PtS2 [Fd-3m], (001) surface, 5.0 Å film; LDA; work function 5.9 eV
K₂LiGaAs₂ [Cmce], (110)-oriented surface, 9.6 Å slab; PBEsol; surface energy 0.5 J/m2
Ca₂CdAs₂ [Cmc2₁], neutral calcium vacancy (5-fold site), 30-atom supercell, referenced to the pure elements; mBEEF (remark: doubtful: it includes the strain energy of another functional's geometry); formation energy 4.3 eV
Mg₃Ge₂ [P4₃2₁2], (100)-oriented surface, 5.3 Å slab; MACE-MPA-0 (machine-learned potential); surface energy 0.6 J/m2
Y₄CuSeS₂ [P2/m], phosphorus-for-selenium substitution, substituted fraction x = 1/4; HISS; density of states within about 0.4 eV of the Fermi level 0.421 states/eV per atom
Y3Zn2Ga, (110) film, about 8 Å thick, with In for the outermost Ga; r2SCAN; density of states within about 0.2 eV of the Fermi level 0.725 states/eV per atom
In₂Sn₇ [P-31m], (10-10)-oriented surface, 14.8 Å slab; HSE06; density of states within about 0.2 eV of the Fermi level 0.403 states/eV per atom
Ga₄Al₄As₇Sb [Cm], neutral aluminum vacancy (site 4 of 4), 32-atom supercell, referenced to the pure elements; LDA (remark: doubtful: it includes the strain energy of another functional's geometry); formation energy 3.7 eV